Simulation summary

According to PBE, monoclinic HfTiVMoO8 (P2) has a density of states within about 0.4 eV of the Fermi level of 0.450 states/eV per atom, a spin polarisation near the Fermi level of 79.81 % and a largest spin moment on one atom of 1.486 μB.
At the RPBE level, hexagonal molybdenum mononitride (P6_3/mmc) shows a density of states within about 0.4 eV of the Fermi level of 0.427 states/eV per atom.
According to rev-vdW-DF2, orthorhombic hafnium titanium germanide HfTiGe2 (Pmma) has a density of states within about 0.4 eV of the Fermi level of 0.526 states/eV per atom.
According to PBEsol, Zn2C (Pnnm) has a density of states within about 0.4 eV of the Fermi level of 0.103 states/eV per atom.
According to PBEsol, a neutral Al vacancy in LuReNiAl (F-43m) (32-atom cell) has a density of states within about 0.4 eV of the Fermi level of 0.909 states/eV per atom.
At the r2SCAN level, tetragonal Li-Cu compound LiCu (P4/mmm) shows a density of states within about 0.4 eV of the Fermi level of 0.305 states/eV per atom, a Drude plasma energy (mean over directions) of 7.907 eV, a Drude plasma energy (in the basal plane) of 8.193 eV, a Drude plasma energy (along c) of 7.302 eV, a resistivity times mean free path, ρλ (mean over directions) of 8.292 10⁻¹⁶ Ω m² and a resistivity times mean free path, ρλ (in the basal plane) of 8.018 10⁻¹⁶ Ω m².
At the PBE level, C_{N}⁰ in rhombohedral ZrNbCN (R3m) (supercell size: 28 atoms) shows a density of states within about 0.4 eV of the Fermi level of 0.316 states/eV per atom.
According to PBE, Ta substituting for Mo in MoAs2 (C2/m) (25% Ta) has a density of states within about 0.4 eV of the Fermi level of 0.423 states/eV per atom.